Calculated properties

aqueous cleavage of the Ge-S bond of Ge(OH)3-SGeH3 (a cluster model of sulfur-passivated germanium) by H2O2 (keeping its O-O bond), 3 further explicit waters, etchant at 1 mol/L, associative path
functional: ωB97M-V/C-PCM//B3LYP-D4
remark: this method missed its lab check
free energy of the pre-reaction complex with respect to the isolated reactants at 25 °C: 18.5 kJ/mol
relative Gibbs free energy of TS1 (Ge-O bond forming and 2 H transfers, 25 °C, separated reactants set to zero): 68.5 kJ/mol
relative Gibbs energy of intermediate 1 (adduct, 25 °C, separated reactants = 0): 57.7 kJ/mol
ΔG of TS2 vs. separated reactants (H transfer, 25 °C): 97.5 kJ/mol
Gibbs free energy of the second intermediate (adduct) relative to the separated reactants at 25 °C: 76.8 kJ/mol
G(TS3, Ge-S breaking) − ΣG(isolated reactants) at 25 °C: 77.9 kJ/mol

hydrolysis of the Ge–H bond in the germanium cluster model GeH(GeH$_{3}$)$_{2}$–H in aqueous solution, 2 further explicit waters, in pure water, direct path with no adduct
functional: ωB97M-V/C-PCM//B3LYP-D4
remark: this method missed its lab check
free energy of the pre-reaction complex with respect to the isolated reactants at 25 °C: 34.9 kJ/mol
ΔG(separated reactants → TS) at 25 °C for Ge–H rupture accompanied by Ge–O formation and H transfer: 262.2 kJ/mol
product-complex free energy at 25 °C, referenced to the free reactants: 42.1 kJ/mol

Si–Ge bond cleavage in SiH$_{2}$(OH)-GeH$_{3}$ (a cluster model of SiGe) by OH⁻ in aqueous solution, 3 further explicit waters, etchant at 1 mol/L, associative path
functional: r2SCAN-D4/SMD//B3LYP-D4
remark: this method missed its lab check
free energy of the pre-reaction complex with respect to the isolated reactants at 25 °C: -20.1 kJ/mol
Gibbs free energy change at 25 °C from the separated reactants to transition state 1 (Si-O bond-forming step): 37.2 kJ/mol
relative Gibbs energy of intermediate 1 (adduct, 25 °C, separated reactants = 0): 5.0 kJ/mol
relative Gibbs energy ΔG of INT2 (bond cleaved, incoming group bound to the central atom, 25 °C, separated reactants as zero): -33.9 kJ/mol
Gibbs energy ΔG of transition state 3 (hydrogen transfer step) with respect to infinitely separated reactants at 25 °C: -29.5 kJ/mol
product-complex free energy at 25 °C, referenced to the free reactants: -92.3 kJ/mol

Hf–O bond cleavage by F⁻ in the hafnium silicate cluster model Hf(OH)$_{3}$-OSi(OH)$_{3}$ in aqueous solution, 3 further explicit waters, etchant at 1 mol/L, a path on which the metal first binds the new group
functional: PBE0-D3(BJ)/SMD//B3LYP-D4
remark: this method missed its lab check; includes the metal's uptake of water; the metal may hold too few waters; forms with a further bridge, which can be much lower, were left out
free energy of the pre-reaction complex with respect to the isolated reactants at 25 °C: -18.9 kJ/mol
Gibbs free energy change at 25 °C from the separated reactants to transition state 1 (Hf-F bond-forming step): 5.1 kJ/mol
G$_{rel}$ of the 1st intermediate (intact bond, new metal-bound group other than H2O, T = 25 °C, referenced to separated reactants): -59.8 kJ/mol
TS2 free energy vs. free reactants (2 H transfers, 25 °C): -30.9 kJ/mol
G$_{rel}$ of intermediate 2 after coordination of a new non-water ligand to the metal and before bond cleavage (25 °C, reference: separated reactants): -34.7 kJ/mol
G(TS3, Hf-O breaking) − ΣG(isolated reactants) at 25 °C: -15.3 kJ/mol

the aqueous cleavage of the Hf-O bond of Hf(OH)3-OY(OH)2(H2O) (a cluster model of doped or mixed HfO2) by HF with H3O⁺, 3 further explicit waters, etchant at 1 mol/L, its parts already together, a path on which the metal first binds the new group
functional: r2SCAN-D4/SMD//B3LYP-D4
remark: this method missed its lab check; includes the metal's uptake of water; the metal may hold too few waters; forms with a further bridge, which can be much lower, were left out
free energy of the pre-reaction complex with respect to the isolated reactants at 25 °C: -179.9 kJ/mol
Gibbs free energy change at 25 °C from the separated reactants to transition state 1 (Hf-F bond-forming step): -148.1 kJ/mol
G$_{rel}$ of the 1st intermediate (intact bond, new metal-bound group other than H2O, T = 25 °C, referenced to separated reactants): -215.3 kJ/mol
TS2 free energy vs. free reactants (2 H transfers, 25 °C): -180.3 kJ/mol
G$_{rel}$ of intermediate 2 after coordination of a new non-water ligand to the metal and before bond cleavage (25 °C, reference: separated reactants): -183.2 kJ/mol
G(TS3, Hf-O breaking) − ΣG(isolated reactants) at 25 °C: -176.5 kJ/mol

the aqueous cleavage of the Si-O bond of Si(OSiH3)2(SiH3)-OSiH3 (a cluster model of silicon's native oxide) by OH⁻, 3 further explicit waters, etchant at 1 mol/L, associative path
functional: r2SCAN-D4/SMD//B3LYP-D4
remark: this method missed its lab check
free energy of the pre-reaction complex with respect to the isolated reactants at 25 °C: 39.1 kJ/mol
Gibbs free energy change at 25 °C from the separated reactants to transition state 1 (Si-O bond-forming step): 39.9 kJ/mol
ΔG(INT) vs. separated reactants (adduct, 25 °C): 3.6 kJ/mol
ΔG$_{TS2}$ relative to the free reactants (Si-O breaking, T = 25 °C): 22.0 kJ/mol
product-complex free energy at 25 °C, referenced to the free reactants: -15.5 kJ/mol

aqueous-phase Si–H bond scission by HF in the native silicon oxide model cluster Si(OSiH$_{3}$)$_{3}$-H, 3 further explicit waters, etchant at 1 mol/L, associative path
functional: PBE0-D3(BJ)/SMD//B3LYP-D4
remark: this method missed its lab check
free energy of the pre-reaction complex with respect to the isolated reactants at 25 °C: 37.6 kJ/mol
G$_{rel}$ of the Si–F bond-forming, H-transfer transition state TS1 (25 °C, zero at separated reactants): 64.3 kJ/mol
ΔG(INT) vs. separated reactants (adduct, 25 °C): 56.5 kJ/mol
relative Gibbs free energy of transition state 2 at 25 °C (Si–H bond cleavage plus 2 H transfers, separated reactants = 0): 79.4 kJ/mol
product-complex free energy at 25 °C, referenced to the free reactants: -54.7 kJ/mol

aqueous cleavage of the Ti-N bond of Ti(OOH)(OH)2-NHTi(OH)3 (a cluster model of titanium nitride in peroxide) by H2O2 (keeping its O-O bond), 3 further explicit waters, etchant at 1 mol/L, a path on which the metal first binds the new group
functional: ωB97M-V/C-PCM//B3LYP-D4
remark: this method missed its lab check; includes the metal's uptake of water; the metal may hold too few waters; forms with a further bridge, which can be much lower, were left out
free energy of the pre-reaction complex with respect to the isolated reactants at 25 °C: 9.8 kJ/mol
Gibbs free energy change at 25 °C from the separated reactants to transition state 1 (Ti-O bond-forming step): 19.6 kJ/mol
free energy at 25 °C of the intermediate with the bond unbroken and a new non-aqua ligand on the metal centre, relative to the isolated reactants: 2.5 kJ/mol
ΔG$_{TS2}$ relative to the free reactants (Ti-N breaking, T = 25 °C): 57.8 kJ/mol
product-complex free energy at 25 °C, referenced to the free reactants: -60.8 kJ/mol

wet chemical oxidation of the Ga-As bond in GaAs (cluster model Ga(OH)$_{2}$(H$_{2}$O)-AsH$_{2}$) by aqueous H$_{2}$O$_{2}$, 4 further explicit waters, etchant at 1 mol/L, multistep oxidation
functional: r2SCAN-D4/SMD//B3LYP-D4
remark: this method missed its lab check; includes the metal's uptake of water; the metal may hold too few waters
free energy of the pre-reaction complex with respect to the isolated reactants at 25 °C: -16.1 kJ/mol
Gibbs energy of the first transition state relative to the separated reactants (As-O forms, O-O breaks and 2 H transfers, 25 °C): 41.6 kJ/mol
Gibbs energy of the first intermediate relative to the separated reactants (with the bond whole and no new group other than water on the metal after the oxidant has split, 25 °C): -259.8 kJ/mol
TS2 free energy vs. free reactants (2 H transfers, 25 °C): -263.0 kJ/mol
Gibbs energy of the second intermediate relative to the separated reactants (with the bond whole and no new group other than water on the metal after the oxidant has split, 25 °C): -279.9 kJ/mol
Gibbs energy of the third transition state relative to the separated reactants (Ga-O forms and Ga-As breaks, 25 °C): -267.9 kJ/mol

aqueous acid attack by H$_{3}$O⁺ on cluster-modeled SiO$_{2}$ (Si(OSiH$_{3}$)$_{2}$Cl-OSiH$_{3}$) with hydrolytic Si-O bond rupture, 3 further explicit waters, etchant at 1 mol/L, associative path
functional: ωB97M-V/SMD//B3LYP-D4
remark: this method missed its lab check; probably too high, as the hydronium must stay beside the bond
free energy of the pre-reaction complex with respect to the isolated reactants at 25 °C: 44.4 kJ/mol
Gibbs free energy change at 25 °C from the separated reactants to transition state 1 (Si-O bond-forming step): 78.1 kJ/mol
ΔG(INT) vs. separated reactants (adduct, 25 °C): 73.3 kJ/mol
ΔG(TS2, Si–O cleavage + 2 H transfers) vs. separated reactants at 25 °C: 115.9 kJ/mol
product-complex free energy at 25 °C, referenced to the free reactants: 61.5 kJ/mol

the aqueous cleavage of the Si-O bond of Si(OH)F2-OSiH3 (a cluster model of SiO2) by NH2O⁻, 3 further explicit waters, etchant at 1 mol/L, associative path
functional: r2SCAN-D4/SMD//B3LYP-D4
remark: this method missed its lab check
free energy of the pre-reaction complex with respect to the isolated reactants at 25 °C: -42.5 kJ/mol
relative Gibbs free energy of TS1 (Si-O bond forming and 2 H transfers, 25 °C, separated reactants set to zero): -11.8 kJ/mol
relative Gibbs energy of intermediate 1 (adduct, 25 °C, separated reactants = 0): -61.9 kJ/mol
G$_{rel}$(TS2) at 25 °C (Si–O bond making, isolated reactants = 0): -18.7 kJ/mol
Gibbs free energy of the second intermediate (adduct) relative to the separated reactants at 25 °C: -29.9 kJ/mol
G(TS3, Si-O breaking) − ΣG(isolated reactants) at 25 °C: 4.2 kJ/mol

In–O bond scission in aqueous In(OH)$_{2}$(H$_{2}$O)-OIn(OH)$_{2}$(H$_{2}$O), a molecular model of In$_{2}$O$_{3}$, by H2O with the aid of NH$_{3}$, 3 further explicit waters, etchant at 1 mol/L, hydrolysis
functional: LC-ωPBE-D3(BJ)/SMD//B3LYP-D4
remark: this method missed its lab check; includes the metal's uptake of water; the metal may hold too few waters; forms with a further bridge, which can be much lower, were left out
free energy of the pre-reaction complex with respect to the isolated reactants at 25 °C: -41.5 kJ/mol
Gibbs energy of activation Δ‡G from separated reactants (indium–oxygen bond cleavage, T = 25 °C): -4.4 kJ/mol
product-complex free energy at 25 °C, referenced to the free reactants: -13.7 kJ/mol